Crystal & Space group & System & Functional & Remark & Result \\
\hline
TaW & Pm-3m & 1 + 1 superlattice & DFT (PBEsol) & - & calculated energy gap 0.00 eV \\
ZnZr & Pm$\bar{3}$m & - & rSCAN & doubtful & mean carrier speed at the Fermi energy 2.846 10⁵ m/s \\